Calculated properties

compound & space group & functional & result \\
\hline
tungsten digermanide & Pnma, no. 62 & r²SCAN & mean linear thermal expansion (100 K) 4.4 ppm/K; mean linear thermal expansion (200 K) 6.7 ppm/K; mean linear thermal expansion (300 K) 7.3 ppm/K; mean linear thermal expansion (400 K) 7.5 ppm/K; mean linear thermal expansion (500 K) 7.7 ppm/K; mean linear thermal expansion (700 K) 7.8 ppm/K \\
Ti5Si3 & P63/mcm & r²SCAN & mean linear thermal expansion (1000 K) 9.1 ppm/K \\
Mg3P2 & Ia-3 & r²SCAN & mean linear thermal expansion (100 K) 3.4 ppm/K; mean linear thermal expansion (200 K) 7.8 ppm/K; mean linear thermal expansion (300 K) 9.5 ppm/K; mean linear thermal expansion (400 K) 10.1 ppm/K; mean linear thermal expansion (500 K) 10.5 ppm/K; mean linear thermal expansion (700 K) 10.8 ppm/K \\
Cr$_{5}$B$_{3}$ & I4/mcm, no. 140 & r²SCAN & mean linear thermal expansion (1000 K) 8.1 ppm/K; mean linear thermal expansion (1300 K) 8.3 ppm/K \\
CdIn$_{2}$SnAs$_{4}$ & I$\bar{4}$2m, no. 121 & r²SCAN+rVV10 & mean linear thermal expansion (100 K) 2.0 ppm/K; mean linear thermal expansion (200 K) 4.3 ppm/K; mean linear thermal expansion (300 K) 4.9 ppm/K; mean linear thermal expansion (400 K) 5.2 ppm/K; mean linear thermal expansion (500 K) 5.3 ppm/K; mean linear thermal expansion (700 K) 5.4 ppm/K \\
Ba2ZnGe2OS6 & P-421m & r²SCAN & mean linear thermal expansion (100 K) 6.8 ppm/K; mean linear thermal expansion (200 K) 9.7 ppm/K; mean linear thermal expansion (300 K) 10.6 ppm/K; mean linear thermal expansion (400 K) 11.0 ppm/K; mean linear thermal expansion (500 K) 11.2 ppm/K; mean linear thermal expansion (700 K) 11.4 ppm/K \\
In$_{7}$AlP$_{8}$ & F$\bar{4}$3m, no. 216 & r²SCAN+rVV10 & mean linear thermal expansion (1000 K) 5.3 ppm/K; mean linear thermal expansion (1300 K) 5.3 ppm/K \\
Mn$_{5}$SiB$_{2}$ & I4/mcm, no. 140 & r²SCAN & mean linear thermal expansion (100 K) 4.3 ppm/K; mean linear thermal expansion (200 K) 8.8 ppm/K; mean linear thermal expansion (300 K) 10.9 ppm/K; mean linear thermal expansion (400 K) 11.8 ppm/K; mean linear thermal expansion (500 K) 12.3 ppm/K; mean linear thermal expansion (700 K) 12.9 ppm/K \\
beta-trilithium tantalate & - & r²SCAN & mean linear thermal expansion (100 K) 7.3 ppm/K; mean linear thermal expansion (200 K) 15.5 ppm/K; mean linear thermal expansion (300 K) 18.9 ppm/K; mean linear thermal expansion (400 K) 20.0 ppm/K; mean linear thermal expansion (500 K) 21.0 ppm/K \\
CoRu & Pmma & r²SCAN & mean linear thermal expansion (100 K) 6.0 ppm/K; mean linear thermal expansion (200 K) 9.3 ppm/K; mean linear thermal expansion (300 K) 10.3 ppm/K; mean linear thermal expansion (400 K) 10.7 ppm/K; mean linear thermal expansion (500 K) 10.9 ppm/K; mean linear thermal expansion (700 K) 11.1 ppm/K \\
pyrite-type platinum diphosphide & - & r²SCAN & mean linear thermal expansion (1000 K) 6.2 ppm/K; mean linear thermal expansion (1300 K) 6.3 ppm/K \\
BaRh$_{2}$B$_{2}$ & I4/mmm, no. 139 & r²SCAN & mean linear thermal expansion (1000 K) 10.0 ppm/K \\